Calculated properties

PET-OMAD-S (machine-learned potential) predicts that B4P2BiSb in P3m1 has an isotropic shear modulus μ (Hill approximation) of 83.02 GPa, an E_VRH of 202.8 GPa, an elastic stiffness coefficient c11 of 239.1 GPa, an elastic stiffness coefficient c12 of 71.14 GPa, an elastic stiffness coefficient c13 of 43.35 GPa and an elastic stiffness coefficient c33 of 298.9 GPa.